With ωB97M-V//ωB97X-D3(BJ), we obtain for gaseous ReS (name: rhenium monosulfide) a Re-centred 6s character of the orbital holding the additional electron in the structurally relaxed anion of 73 %, a Re-centred 5d character of the orbital holding the additional electron in the structurally relaxed anion of 20 %, a weight of the relaxed anion's excess-electron orbital outside the span of the occupied free-atom shells of 6 % and an rms radius of the added electron's orbital at the anion equilibrium geometry of 2.0 Å.
Calculations on gaseous ReF (name: rhenium monofluoride) with ωB97M-V//ωB97X-D3(BJ) yield a Re-centred 6s character of the orbital holding the additional electron in the structurally relaxed anion of 83 %, a Re-centred 5d character of the orbital holding the additional electron in the structurally relaxed anion of 12 %, a weight of the relaxed anion's excess-electron orbital outside the span of the occupied free-atom shells of 5 % and an rms radius of the added electron's orbital at the anion equilibrium geometry of 2.1 Å.